WZn6 in Fm-3m, Cr(W) defect, 1 of 4 replaced | PBEsol | spin polarization around the Fermi energy: -37.99 % | maximum site-projected spin moment: 1.782 μB
WV3Se8 in Cm, sheet, 2-layer slab | r²SCAN+rVV10 (remark: doubtful) | spin polarization around the Fermi energy: -12.85 %